Calculated properties

We ran HSE06 hybrid DFT on the lanthanum ruthenium silicide La3Ru2Si3 [C2/m, no. 12] and found that its computed bandgap energy is 0.00 eV. We ran GGA-PBEsol on Al7Sb5As2 [R3m, no. 160] (+2% biaxial strain parallel to (0001)) and found that its electron effective mass m* is 0.18 m_e. We ran GGA-PBEsol on RbCdCl2Br [P4/mmm, no. 123] and found that its ⟨ε∞⟩ is 3.629 and its long-wavelength refractive index n∞ averaged over polarisation directions is 1.905. When Au2AgSn [P4/mmm] is calculated with HSE06 hybrid DFT, the lowest zone-center optical phonon frequency (negative if imaginary) is 59.81 cm^-1. When the barium nickel bromide BaNiBr6 [R-3m, no. 166] is calculated with DFT-LDA, the lowest zone-center optical phonon frequency (negative if imaginary) is -27.45 cm^-1. We ran PET-MAD-S 1.6+D3(BJ) (machine-learned potential) on BaAu2F12 [P-4m2] and found that its Hill-averaged shear modulus GH is 4.80 GPa, its Young's modulus (Voigt–Reuss–Hill average) is 13.22 GPa, its C11 is 22.83 GPa, its C12 is 18.45 GPa, its C13 is 13.65 GPa and its C33 is 23.11 GPa. When C18H18Cl2N2O2 [P-1, no. 2] is calculated with B3PW91, the computed direct band gap is 4.366 eV. When the barium silver nickel antimonide Ba2AgNiSb2 [P-6m2, no. 187] is calculated with GGA-PBEsol, the speed of sound (shear waves, polycrystal) is 1.940 km s⁻¹ and the Debye temperature ΘD from the average sound velocity is 210.0 K.